## PbZn4S5 (I-4m2)
LDA results
calculated smallest direct gap: 1.607 eV

## MoO₁₂W₃ (I4mm, no. 107), +0.75% biaxial strain in the (100) plane
PBE results
calculated smallest direct gap: 0.272 eV

## C₄Si₃Sn (P-43m, no. 215), at 12 GPa
HSE06@PBE results
calculated smallest direct gap: 2.592 eV

## Ga5AlN6 (Cm), -3.6% biaxial strain in the (001) plane
r²SCAN results
calculated smallest direct gap: 2.849 eV

## GeO₆SnZn₂ (R3, no. 146), -0.8% biaxial strain in the (0001) plane
HSE06@PBE results
calculated smallest direct gap: 3.317 eV

## alpha-NaOH (Cmcm), at 6 GPa
PBE+D3 results
calculated smallest direct gap: 3.845 eV

## CaO₂ (I4/mmm, no. 139), on the lattice of SrO2
GLLB-SC results
calculated smallest direct gap: 5.318 eV

## ferroelectric LiNbO₃ (R3c, no. 161), +0.75% biaxial strain in the (0001) plane
SCAN results
calculated smallest direct gap: 3.911 eV
lab value: unstrained LiNbO3 (R3c): smallest direct gap 4.3 eV (single crystal, 298 K, direct transition)